Task: estimate the HISS result for the trigonal MgCdZnSe3(11-20) surface [P3m1] (t_film = 4.2 Å).
Answer: valence band maximum below the vacuum level 6.90 eV

Q: What does rVV10+U give for the α-UO3(10-10) surface [P-3m1] (t_film = 16.3 Å)?
A: The valence band maximum below the vacuum level is 7.54 eV.